At the HSE06 hybrid DFT level, AlPS4 [C2/m] shows a calculated monolayer bandgap E_g of 3.25 eV. According to HSE06 hybrid DFT, CeGdGa2I2 [P3m1, No. 156] has a calculated monolayer bandgap E_g of 0.17 eV.